Simulation summary

| formula | symmetry | system | method | remark | result |
|---|---|---|---|---|---|
| beta-gallium oxide | - | substitutional Au impurity at the Ga site (AuGa), charge +1, spin 1/2, on the Ga site with 6 O at a mean 2.00 Å, about C1 symmetry, nucleus: Ga with 6 O at 1.91 to 2.15 Å, 3.13 Å from the atom with the most spin | HSE | the isotropic part lacks core polarization | isotropic hyperfine parameter a(⁶⁹Ga) -37.1 MHz; anisotropic part (A∥ − a_iso)/2 of the ⁶⁹Ga hyperfine interaction 0.78 MHz |
| periclase (magnesium oxide) | - | substitutional Re impurity at the Mg site (ReMg), charge +2, spin 3/2, about Oh symmetry, nucleus: Re with 6 O at 2.04 Å, part of the defect and with the most spin | HSE | - | spin density integrated over the atom's Voronoi cell 2.251 electrons; l = 0 projected spin population in the atom's PAW sphere 0.023 electrons; N_p↑ − N_p↓ in the atom's PAW sphere 0.020 electrons; atomic d spin population ρ_d (PAW sphere) 2.304 electrons |
| amorphous In-Zn oxide (In:Zn = 5:1) | - | O atom (bonded to 3 In; 3.73 Å from the defect) at interstitial H (charge -1; as a hydroxyl; nearest metals Zn at 2.2 Å, In at 2.3 Å, In at 2.6 Å, In at 2.8 Å and In at 3.4 Å) | r²SCAN | not checked against measurements; a learned potential made the glass; it may ionize in a larger cell; metals trap two of the electrons, and in HSE06 such forms are almost never as stable as charge +1; without the cell's charged background, about 0.2 eV higher per unit of positive charge; with the core hole its sign may differ | O 1s XPS binding energy shift (initial-state approximation) referenced to the mean of all O sites in the defect-free film -0.87 eV; O 1s binding energy shift in the initial-state approximation, relative to the same atom without the defect -0.02 eV |
| intermetallic Os2Al3 | I4/mmm, #139 | free-standing (001) nanofilm (thickness 1.42 nm), 10 atomic layers thick, terminated on each side by Al 1.26 Å above the next Os plane before relaxation, current in the [110] direction at 300 K | PBEsol + non-self-consistent spin-orbit coupling on rescaled r2SCAN geometries | not checked against measurements | ballistic Landauer conductance per width 9.10 G₀/nm; conductance per unit cross-section in the ballistic limit 0.498 ×10¹⁵ S/m²; area-normalized ballistic conductance relative to bulk 0.898; (σ/τ)/(σ/τ)_bulk at equal constant τ 1.24 |
| amorphous oxide with a metal composition of In:Ga:Zn = 1:3:2 | - | mean spectrum of 8 random O atoms, undefected host, quenched structure no. 5, broadening width 1 eV, energies corrected to reproduce the experimental peak in ZnO | LAK with a full core hole on r2SCAN geometries | not checked against measurements; a learned potential made the glass | O K-edge XAS cross section at the maximum of the sole peak 1.04 Mb |
| monoclinic HfO2 | P21/c | Nb on Hf's site next to Sc on Hf's site, charge +1, spin 1/2, about C1 symmetry, nucleus: O with 2 Hf at 2.15 to 2.23 Å and 1 Sc at 2.19 Å, with the most spin | PBEsol on HSE06 geometries | - | isotropic part of the ¹⁷O hyperfine tensor -18.3 MHz; ¹⁷O anisotropic HFCC A_aniso (A∥ = A_iso + 2A_aniso) -72.6 MHz; nuclear quadrupole coupling constant of ¹⁷O -7.74 MHz; spin density integrated over the atom's Voronoi cell 0.497 electrons |
| an N dangling bond (backed by two Si and one Ga) with added F near the interface of Si3N4 on the polar faces of Al0.25Ga0.75N | - | 1.1 Å into the amorphous Si3N4 from interface 1, the metal face, (0001), of Al0.25Ga0.75N against Si3N4 | HISS | one site in one model; a metastable level in HSE06; a lower structure may be missing; a nearby site is lower; a lower state of another sort isn't counted; the carrier is trapped on other atoms nearby; the same calculation in HSE06 missed its lab check | energy of the +1/0 transition level relative to the valence-band edge of Al0.25Ga0.75N 1.25 eV |
| an O vacancy near the interface of Al2SiO5 on GaN(0001) | - | 4.0 Å into the amorphous Al2SiO5 from interface 1, the Ga face, (0001), of GaN against Al2SiO5, at a site bonded to 2 Al + 1 Si | HSE | one site in one model; this method missed its lab check | isotropic 27Al hyperfine splitting constant of the atom bearing the most spin density, in the +1 charge state 1498.3 MHz |